DFT results

According to r2SCAN, orthorhombic Ca2MgPdZn (Imm2) (remark: doubtful: it includes the strain energy of another functional's geometry) has a formation energy of -0.43 eV per atom. According to LDA, orthorhombic HfO8TiZr2 (C222) (remark: doubtful: it includes the strain energy of another functional's geometry) has a formation energy of -3.73 eV per atom.